First-principles data

free-standing ZrO$_{2}$ slab (parent phase: tetragonal P42/nmc, orientation: (100), cation layers: 8), indexed on a 3.6 × 3.6 × 5.2 Å cell, with 1 × (O replaced by NH) on each face per 37 Å² cell
functional: LDA on r2SCAN+rVV10 geometries
remark: not checked against measurements; it may have no barrier to the lower form; sensitive to the arrangement of H; only metastable
absolute vacuum-level difference between the two surfaces: 0.00 eV

free-standing Hf$_{0.5}$Zr$_{0.5}$O$_{2}$ slab (parent phase: tetragonal P42/nmc, orientation: (001), cation layers: 4), indexed on a 3.6 × 3.6 × 5.2 Å cell, Hf and Zr in alternate planes, with 2 H2O taken up on each face per 26 Å² cell
functional: r2SCAN+rVV10
remark: not checked against measurements; it may have no barrier to the lower form; sensitive to the arrangement of H; only metastable
absolute vacuum-level difference between the two surfaces: 0.57 eV
shift in bulk-based ionization potential from the bare-slab value (averaged over both surfaces): -2.34 eV

freestanding (011)-oriented monoclinic HfO$_{2}$ (P21/c) thin film with a thickness of 8 cation layers, with 1 NH3 taken up on each face per 37 Å² cell
functional: LDA on r2SCAN+rVV10 geometries
remark: not checked against measurements; sensitive to the arrangement of H
absolute vacuum-level difference between the two surfaces: 0.01 eV